Formula & Symmetry & System & Theory & Remark & Result \\
\hline
Ba3Fe2SnO9 & P-3m1, No. 164 & - & BLYP & doubtful: it includes the strain energy of another functional's geometry & E_f -2.1 eV atom⁻¹ \\
Ba3Hf2S7 & I4/mmm & +3.6% shear strain between [110] and [001] & DFT-LDA & - & calculated band gap 0.6 eV \\
Fe4PdPtB4 & P4/m & no spin & DFT (PBEsol) & - & DOS within ~0.4 eV of EF 1.158 states/eV per atom; total energy with respect to the ferromagnetically initialised solution 159.3 meV per Fe atom \\
Sn2H2Cl4 & P21/c, No. 14 & (001)-plane biaxial strain: +1% & PBE0 & - & calculated band gap 5.1 eV \\